Computed values

1. InGaN<sub>2</sub> (R3m): DFT-PBE theoretical electronic gap between occupied and empty levels 0.107 eV
2. TlSbPF (R3m), point defect Pb<sub>Sb</sub>, substituted fraction x = 1/7: DFT-PBEsol theoretical electronic gap between occupied and empty levels 0.000 eV